Simulation summary

compound  space group  case  functional  result
Ra4HgSb  No. 65  -  r2SCAN+D4  volume 51.0 Å³/atom
chalcopyrite MgSiAs2  -  -  HSE06+D3  magnetic moment 0.00 μB/atom
Cs2LiPO4  No. 36  -  hybrid DFT (HSE06)  calculated least direct gap 6.30 eV
Pd3Au3Zn2Ga2Al2  No. 164  (01-13) slab  DFT (r2SCAN)  surface energy 0.98 J/m2
SrBi2O4  No. 12  -  r2SCAN+rVV10  mean surface energy of the equilibrium shape 0.34 J/m²; share of the equilibrium shape on its main form of face 54 %; flatness of the equilibrium shape 2.29; elongation of the equilibrium shape 1.5; sphericity of the equilibrium shape 0.75; formation energy of a 5 nm particle -1.844 eV per atom
Sr4Bi6O13  Amm2  no spin  hybrid DFT (HSE06)  density 7.20 g/cm³
Li3Ti6B14  No. 166  -  DFT (r2SCAN)  magnetic moment 0.00 μB/atom
Tm2Ru2Sn  No. 15  (11-1) slab  RPBE  adsorption energy of N by RPBE -0.96 eV
NaLu2CuSe4  No. 10  -  r2SCAN+rVV10  volume 23.0 Å³/atom
La15Pt44B16  No. 75  -  DFT (r2SCAN)  shear modulus 62 GPa; Young's modulus 165 GPa
Pm2Cd3F12  No. 147  -  r2SCAN+rVV10  bulk modulus 119 GPa
La5Ag2Sb  No. 140  compare: mixture  DFT (LDA)  volume in LDA 28.05 Å³ per atom; formation energy in LDA -0.426 eV per atom; largest moment on an atom in LDA 0.00 μB
ordered BeSe0.75S0.25  No. 31  -  hybrid DFT (HSE06)  calculated band gap 4.20 eV
Li3Cd4SbTe8  No. 81  -  hybrid DFT (HSE06)  calculated least direct gap 0.60 eV
ordered In0.25Ga0.75Sb0.75As0.25  No. 156  -  hybrid DFT (HSE06)  calculated least direct gap 0.54 eV; calculated band gap with spin-orbit coupling 0.30 eV
Sc4Zr2Nb4SnC8  P2/m  -  DFT (r2SCAN)  density 5.75 g/cm³; energy above competing phases 72 meV/atom; cohesive energy 6.92 eV/atom; states at Fermi level 0.48 per eV per atom